Computed values

compound  functional  remark  activation barrier from the adsorbed reactant [eV]
reaction Mo((CH3)3CN)2(N(CH3)2)* → Mo((CH3)3CN)2* + N(CH3)2* on Mo/N-terminated β-Mo2N(001)  rev-vdW-DF2  this method missed its lab check; the program warned about an electronic state  0.70